With r²SCAN on r²SCAN+rVV10 geometries, we obtain for a freestanding (10$\bar{1}$0)-oriented film of wurtzite ZnO (P63mc, 6 cation layers thick) (unpassivated slab, 2×1 in-plane supercell, 1 Be in place of Zn per 34 Å², dopants in the outermost cation plane) (remark: not checked against measurements) a solution energy (taking up wurtzite BeO and giving off wurtzite ZnO) of 0.116 eV per Be and a doping-induced change in the vacuum level difference (dopant-side surface minus opposite surface) of -0.11 eV.
With r²SCAN on r²SCAN+rVV10 geometries, we obtain for an isolated slab with 6 metal-atom layers built from bulk ferroelectric Pca21 ZrO$_2$ in the (100) orientation (Ps ∥ c, clean 1×2 surface supercell, 1 Be_Zr and 1 V_O per 51 Å² cell, placed in the central layers) (remark: not checked against measurements; the doped film is only metastable; includes a rearrangement of a face) an incorporation energy per Be dopant from wurtzite BeO, with monoclinic ZrO$_2$ as by-product of 2.202 eV per Be and an absolute value of the change in the vacuum potential jump on dopant incorporation of 0.22 eV.